Calculated properties

DFT (r2SCAN) predicts that the neutral Li interstitial (Li_i) in In5AlSb6 [No. 156] (36-atom cell, from the pure elements) (remark: doubtful) has a defect formation energy of -0.11 eV.
DFT (r2SCAN) predicts that the neutral B interstitial (B_i) in Au4In10Bi [No. 2] (30-atom cell, from the pure elements) has a defect formation energy of 2.44 eV.
r2SCAN+SOC predicts that the neutral N interstitial (N_i) in BaRh6Ge4 [No. 187] (33-atom cell, from the pure elements) (remark: doubtful: it includes the strain energy of another functional's geometry) has a defect formation energy of 2.14 eV.
BLYP gives a neutral Ir vacancy (8-fold site) in Ir3InAl2 [P4/mmm] (24-atom cell, from the pure elements) (remark: doubtful: it includes the strain energy of another functional's geometry) a defect formation energy of 1.04 eV.
DFT (PBEsol) gives a neutral V-on-Cu antisite in VAu6Cu [Pmmm] (32-atom cell, from the pure elements) a defect formation energy of 0.69 eV.
DFT (PBEsol) predicts that a neutral F vacancy in Ba2Fe2OSe2F2 [I4/mmm] (36-atom cell, from the pure elements) has a defect formation energy of 4.97 eV.
r2SCAN+SOC gives the neutral Rh vacancy (VRh) in ScHfRhZn [No. 216] (32-atom cell, from the pure elements) (remark: doubtful: it includes the strain energy of another functional's geometry) a defect formation energy of 3.02 eV.
SevenNet-l3i5 (machine-learned potential) gives the neutral U vacancy (VU) in uranium antimonide [No. 225] (32-atom cell, Sb-rich) a defect formation energy of 0.62 eV.
r2SCAN+rVV10 gives the neutral Ru vacancy (VRu) (next to 1 Ag, 9 Al and 4 Ru) in Ru2NiAgAl6 [No. 38] (30-atom cell, from the pure elements) a defect formation energy of 2.14 eV.
r2SCAN+D3(BJ)-ATM gives the neutral Mo vacancy (VMo) in W3Mo [No. 12] (32-atom cell, Mo-rich) a defect formation energy of 3.51 eV.
PET-MAD-S 1.6 (machine-learned potential) gives the neutral S vacancy (VS) (4-fold site) in Pb4S3Te [No. 8] (32-atom cell, from the pure elements) (remark: doubtful: it includes the strain energy of another functional's geometry) a defect formation energy of 2.57 eV.
TM predicts that the neutral Y vacancy (VY) in YFeC [No. 131] (24-atom cell, from the pure elements) (remark: doubtful: it includes the strain energy of another functional's geometry) has a defect formation energy of 6.40 eV.
DFT (r2SCAN) predicts that the neutral Li interstitial (Li_i) in MgCuSb [No. 36] (24-atom cell, from the pure elements) has a defect formation energy of 0.43 eV.
PET-MAD-S 1.6 (machine-learned potential) gives the neutral La vacancy (VLa) in La2GaAl7 [No. 115] (30-atom cell, from the pure elements) a defect formation energy of 3.74 eV.
WC predicts that the neutral Ta vacancy (VTa) in Ta2W2MoRu5 [No. 10] (30-atom cell, from the pure elements) (remark: doubtful: it includes the strain energy of another functional's geometry) has a defect formation energy of 1.97 eV.
DFT (PBEsol) predicts that the neutral Cd vacancy (VCd) (6-fold site) in CdZnSiO4 [No. 8] (28-atom cell, from the pure elements) (remark: doubtful: a reported test of magnetic order or of stability may not show what is said of it) has a defect formation energy of 3.43 eV.
r2SCAN+SOC gives the neutral Y vacancy (VY) (site 3 of 3) in Y5CS5 [No. 2] (33-atom cell, from the pure elements) (remark: doubtful: it includes the strain energy of another functional's geometry) a defect formation energy of 4.15 eV.
hybrid DFT (HSE06) predicts that the neutral Rb vacancy (VRb) in RbGeBr2I [No. 11] (30-atom cell, from the pure elements) has a defect formation energy of 4.31 eV.
SOGGA gives a neutral La vacancy (6-fold site) in La5GaAl2 [I4/mcm] (32-atom cell, from the pure elements) (remark: doubtful: it includes the strain energy of another functional's geometry) a defect formation energy of 1.86 eV.
DFT-LDA gives a neutral O interstitial (O_i) in germania [No. 33] (24-atom cell, O-rich) a defect formation energy of 1.58 eV.
WC gives a neutral La vacancy in SrLaRu2Si2 [P4mm] (24-atom cell, from the pure elements) (remark: doubtful: it includes the strain energy of another functional's geometry) a defect formation energy of 2.82 eV.
hybrid DFT (HSE06) predicts that the neutral Ga vacancy (VGa) (site 3 of 3) in Y2AuZn3Ga4 [No. 115] (30-atom cell, from the pure elements) (remark: doubtful: it includes the strain energy of another functional's geometry) has a defect formation energy of 0.90 eV.
r2SCAN+SOC gives the neutral H interstitial (H_i) in Zr5C3N2 [No. 166] (40-atom cell, from the pure elements) (remark: doubtful: it includes the strain energy of another functional's geometry) a defect formation energy of 1.14 eV.
r2SCAN+SOC predicts that a neutral Zn-on-Y antisite (ZnY) in Mg3Y3IrZn2 [No. 157] (27-atom cell, from the pure elements) (remark: doubtful: it includes the strain energy of another functional's geometry) has a defect formation energy of 1.46 eV.